Pca2_1 HfO₂ (011) slab in vacuum (8 cation layers), P along [001], double-sided H₂O adsorption (4 per face) with 1 H⁺ removed at P+ and re-adsorbed at P−, all per 37 Å² cell; r²SCAN+rVV10 (remark: not checked against measurements); cation-plane spacing d(1–2), numbered inwards from the face at the positive end of the polarisation 1.655 Å; cation-plane spacing d(2–3), numbered inwards from the face at the positive end of the polarisation 1.836 Å; cation-plane spacing d(3–4), numbered inwards from the face at the positive end of the polarisation 1.757 Å; cation-plane spacing d(4–5), numbered inwards from the face at the positive end of the polarisation 1.785 Å; cation-plane spacing d(5–6), numbered inwards from the face at the positive end of the polarisation 1.774 Å; cation-plane spacing d(6–7), numbered inwards from the face at the positive end of the polarisation 1.789 Å
a free-standing (-111) film of 5 cation layers cut from monoclinic (P21/c) ZrO2, with 2 H2O taken up on each face per 44 Å² cell; r²SCAN+rVV10 (remark: not checked against measurements); cation-plane spacing d(1–2), numbered from the outermost plane, mean of top and bottom 3.165 Å; cation-plane spacing d(2–3), numbered from the outermost plane, mean of top and bottom 3.173 Å
M-phase (P21/c) Hf₀.₅Zr₀.₅O₂ (111) film with 2 layers of metal ions and vacuum on both sides, Hf and Zr on alternating planes, each surface covered with 4 H₂O per 49 Å² cell; r²SCAN+rVV10 (remark: not checked against measurements; sensitive to the arrangement of H); out-of-plane distance between metal-ion layers 1 and 2, numbered from the termination with the higher vacuum level 2.835 Å